Computed values

We ran DFT-LDA on a ferroelectric lithium niobate(11-20) slab in R3c (10.4 Å thick layer) (remark: doubtful: it includes the strain energy of another functional's geometry) and found that its γ_surf is 1.48 J/m^2.

When a pyrite-type palladium diselenide(100) slab (9.3 Å thick layer) is calculated with MACE-MPA-0 (machine-learned potential), the γ_surf is 0.19 J/m^2.

We ran EAM (force field) on a beta-nickel monoaluminide(110) slab (16.2 Å thick layer) and found that its γ_surf is 1.89 J/m^2.

We ran PET-OMat-S (machine-learned potential) on an Ir2TaZrSi2(100) slab in Pmn21 (5.8 Å thick layer) and found that its γ_surf is 2.48 J/m^2.

When the (100) surface of VOTe in Cmmm (12.8 Å film) is calculated with DFT (r2SCAN) (remark: doubtful: it includes the strain energy of another functional's geometry), the γ_surf is 0.37 J/m^2.

We ran DFT (PBEsol) on an InPtLa(10-10) slab in P-62m (19.8 Å thick layer) and found that its γ_surf is 1.24 J/m^2.

When the (100) surface of ZrTiSi2 in Pmn21 (3.7 Å film) is calculated with DFT (PBE) (remark: doubtful: it includes the strain energy of another functional's geometry), the γ_surf is 1.96 J/m^2.

When the (010) surface of monoclinic HfO2 in P21/c (7.7 Å film) is calculated with DFT (PBE) (remark: doubtful: it includes the strain energy of another functional's geometry), the γ_surf is 2.51 J/m^2.

We ran PET-OMat-S (machine-learned potential) on a MoWNb(010) slab in Fmm2 (4.5 Å thick layer) and found that its γ_surf is 2.63 J/m^2.

We ran RPBE on a cesium cadmium bromide(10-10) slab in P63/mmc (19.8 Å thick layer) (remark: doubtful: it includes the strain energy of another functional's geometry) and found that its γ_surf is 0.07 J/m^2.

We ran DFT (PBE) on an Ag2BaS2(11-20) slab in P-3m1 (4.3 Å thick layer) (remark: doubtful: it includes the strain energy of another functional's geometry) and found that its γ_surf is 0.44 J/m^2.

When an ordered Ga0.2Al0.8P(100) slab in I-4 (17.3 Å thick layer) is calculated with PET-OMat-S (machine-learned potential), the γ_surf is 1.44 J/m^2.

When a WTaN2(11-20) slab in P-6m2 (4.3 Å thick layer) is calculated with rev-vdW-DF2 (remark: doubtful: it includes the strain energy of another functional's geometry), the γ_surf is 2.89 J/m^2.

When a chalcopyrite magnesium silicon nitride(110) slab (6.5 Å thick layer) is calculated with MACE-MPA-0+D3(BJ) (machine-learned potential), the γ_surf is 2.70 J/m^2.

When an ilmenite-type magnesium metastannate(11-20) slab (10.7 Å thick layer) is calculated with rigid-ion Morse (force field), the γ_surf is 1.93 J/m^2.

We ran DFT (PBE) on the (11-20) surface of wurtzite InN in P63mc (5.3 Å film) and found that its γ_surf is 1.31 J/m^2.